First-principles data

Cl3CsMg (P6_3/mmc); r2SCAN+rVV10 shifted to the HSE06 gap; direct optical absorption onset E_onset at 1 μm⁻¹: 7.05 eV; calculated onset energy in excess of the band gap E_g: 0.24 eV; direct optical absorption onset E_onset at 10 μm⁻¹: 7.79 eV; direct optical absorption coefficient α at λ = 589 nm: 0.00 per μm; photovoltaic efficiency limit of a 0.5 μm film from direct optical transitions: 0.0 %
LaGd3V4O16 (C222); r2SCAN shifted to the HSE06 gap; direct optical absorption onset E_onset at 1 μm⁻¹: 4.79 eV; calculated onset energy in excess of the band gap E_g: 0.27 eV; direct optical absorption onset E_onset at 10 μm⁻¹: 5.19 eV; direct optical absorption coefficient α at λ = 589 nm: 0.00 per μm; photovoltaic efficiency limit of a 0.5 μm film from direct optical transitions: 0.0 %